First-principles data

r²SCAN+rVV10 gives the reaction O-Si(OEt)3* + H → O-Si(OEt)2(OCHMe)* + H2 (hydrogen abstraction by a radical; following O-H* + Si(OEt)4 → O-Si(OEt)3* + EtOH; the grafted Si is bonded to one O of the surface) on α-cristobalite SiO2(101) with 4.9 single silanols per nm² (1.63 nm² cell) a H-H distance at the transition state (a bond that the reaction forms) of 0.99 Å, a TS bond length of the scissile C-H bond of 1.30 Å and a lower limit for the imaginary reaction-coordinate frequency of the activated complex of 1097 cm⁻¹.
r²SCAN+rVV10 gives the reaction H* + H* → H2(g) (recombinative desorption) at the two atoms of one dimer (Si-H and Si-H) on H-passivated Si(001)-(2×1) with +3.0% biaxial in-plane strain (2.51 nm² cell) a TS distance between the two H atoms that become bonded of 0.94 Å, a transition-state interatomic distance of the Si–H bond broken in the reaction, smaller of two values of 1.70 Å, a transition-state interatomic distance of the Si–H bond broken in the reaction, larger of two values of 2.14 Å and a lower bound on the size of the imaginary frequency along the reaction coordinate at the TS of 764 cm⁻¹.
r²SCAN+rVV10 gives the reaction H* + H* → H2(g) (recombinative desorption) at the two atoms of one dimer (Si-H and Ge-H) on otherwise clean Si0.5Ge0.5(001)-(2×1) coherently strained to Si (−2.0% strain) (2.36 nm² cell) (remark: one random arrangement of the alloy; other bonds change too; the reference surface relaxed to a lower form; the surface rearranged as it relaxed) a TS distance between the two H atoms that become bonded of 1.06 Å, a TS bond length of the Si–H bond that is cleaved of 1.62 Å, a TS bond length of the Ge–H bond that is cleaved of 2.10 Å and a lower bound on the size of the imaginary frequency along the reaction coordinate at the TS of 966 cm⁻¹.
r²SCAN+rVV10 gives the reaction H* + H* → H2(g) (recombinative desorption) at neighbouring atoms of two dimers in one row (Ge-H and Ge-H) on H-covered Ge(001)-2×1, with one Sn atom as the first atom's partner in its dimer (2.56 nm² cell) a TS distance between the two H atoms that become bonded of 0.94 Å, a transition-state interatomic distance of the Ge–H bond broken in the reaction, smaller of two values of 1.94 Å, a transition-state interatomic distance of the Ge–H bond broken in the reaction, larger of two values of 1.94 Å and a lower bound on the size of the imaginary frequency along the reaction coordinate at the TS of 183 cm⁻¹.
r²SCAN+rVV10 predicts that the reaction H* + H* → H2(g) (recombinative desorption) at the two atoms of one dimer (Ge-H and Ge-H) on otherwise clean Ge(001)-2×1, strained by −1.5% in its plane (2.48 nm² cell) (remark: other bonds change too; the surface rearranged as it relaxed) has a TS distance between the two H atoms that become bonded of 1.10 Å, a transition-state interatomic distance of the Ge–H bond broken in the reaction, smaller of two values of 1.69 Å, a transition-state interatomic distance of the Ge–H bond broken in the reaction, larger of two values of 1.99 Å and a lower bound on the size of the imaginary frequency along the reaction coordinate at the TS of 1172 cm⁻¹.